Calculations on a zirconium dopant on a hafnium site (next to 2 C and 4 N) in Hf3C2N in I4/mmm (substituted fraction x = 1/15) with PBEsol yield a unit cell dimension a of 3.237 Å, a unit-cell edge length c of 13.74 Å, an average of the 6 shortest interatomic distances from the doping site of 2.304 Å and a volume change per atom of 0.246 %. Calculations on the (100) surface of orthorhombic NiGe in Pnma (7.9 Å film) with PBE (remark: doubtful: it includes the strain energy of another functional's geometry) yield a specific surface energy of 1.6 J/m2. Calculations on a neutral vacancy on the hafnium sublattice in HfTiSi2 in Pmn21 (cell size N_atoms = 32) with PBEsol yield a DOS within ~0.4 eV of EF of 0.440 states/eV per atom. Calculations on BaYAs in I4/mmm with PET-OMat-S (machine-learned potential) yield a ΔEf of -0.7 eV per atom.